| Formula | Space group | Case | Functional | Remark | Result |
|---|---|---|---|---|---|
| β-AlAgO2 | - | (010) surface, O termination above AgAl | r2SCAN meta-GGA | - | surface energy 1.6 J/m2 |
| La0.262Y0.738OF | P4/nmm, no. 129 | disordered solid solution | r2SCAN meta-GGA | - | mean nearest neighbour distances (Y–O) 2.25 Å; mean nearest neighbour distances (Y–F) 2.52 Å; mean nearest neighbour distances (La–O) 2.36 Å; mean nearest neighbour distances (La–F) 2.59 Å |
| SnPb3Te4 | P4/mmm, no. 123 | (001) surface, SnTe termination above PbTe and, on the other side, PbTe termination above PbTe and PbTe | r2SCAN+rVV10 | - | mean surface energy 0.34 J/m²; mean tensile surface stress averaged over directions 0.0 N/m |
| YCaLiBr6 | P-31c, no. 163 | Li on the Ca site, under the most favorable growth conditions for the defect | r2SCAN+rVV10 with HSE06 band edges | further charges may be stable | formation energy with Fermi level at valence band top (charge +1) 1.79 eV; formation energy with Fermi level at valence band top (charge 0) 1.62 eV; formation energy with Fermi level at valence band top (charge -1) 2.76 eV |